Computed values

When Al4NiAg3 in R-3m is calculated with r²SCAN (remark: doubtful: it includes the strain energy of another functional's geometry), the enthalpy of mixing ΔH_mix from the R-3m end members AlAg and AlNi is 57.60 meV/atom.